Y6AsBi3Sb2 (C2); MS2; calculated bandgap: 0.0 eV
Ba2TiSnO6 (Fm-3m), -0.75% (001) biaxial strain; B3LYP; calculated bandgap: 5.0 eV
LaGaB2O6 (R-3), lattice fixed to that of YGaB2O6; SevenNet-0 (machine-learned potential); incompressibility: 178 GPa
CrVO4-type GaPO4 (Cmcm); PBEsol; θD from elastic constants: 627.4 K
Fe4Ir2GaSn (P-4m2), lattice fixed to that of Fe4Ir2GaGe; optB86b-vdW; density of states within about 0.2 eV of the Fermi energy: 0.509 states/eV per atom; spin polarization near the Fermi level: -29.33 %; largest atomic spin magnetic moment: 2.805 μ_B
NiAl3 (Pmmm); PBEsol+DMFT; largest long-lived d-shell local moment in the paramagnetic state: 0.039 μ_B; largest instantaneous d-shell magnetic moment: 0.980 μ_B; quasiparticle mass enhancement 1/Z: 1.099
post-perovskite MgGeO3 (Cmcm); r2SCAN; largest Ge–ligand distance in the first coordination shell: 1.911 Å
LiSr2AgP2 (P-6m2); SOGGA11 (remark: without LO-TO splitting); maximum zone-center phonon frequency (no LO-TO splitting): 386 cm-1
MnCo2Pt4Ni (P2/m); PET-OMat-S (machine-learned potential); frequency of the lowest Γ-point optical mode (negative values denote imaginary frequencies): 50.96 cm-1
ThTlAuSe3 (Cmcm); MACE-MPA-0 (machine-learned potential); frequency of the lowest Γ-point optical mode (negative values denote imaginary frequencies): 18.65 cm-1
Ti4Ni2Si3Ge (Amm2); HSE06; calculated bandgap: 0.0 eV
CBrN (R3m); r2SCAN+D3(BJ); hole effective mass (harmonic mean over directions): 1.658 m_0
Pd3Co2 (Cmmm); PET-OMat-S (machine-learned potential); frequency of the lowest Γ-point optical mode (negative values denote imaginary frequencies): 87.52 cm-1
RaPtCl6 (R-3m), +1.5% equibiaxial strain in (0001), other strain components zero; HSE06; calculated bandgap: 3.1 eV
MnCo2InN (P4/mmm), +1.6% [001] uniaxial strain, lateral dimensions fixed; r2SCAN (remark: doubtful); strain energy per atom: 3.281 meV per atom; uniaxial normal stress (compression negative): 5.465 GPa
Ba2NiPdO6 (R3); PET-OMat-S (machine-learned potential); frequency of the lowest Γ-point optical mode (negative values denote imaginary frequencies): 90.32 cm-1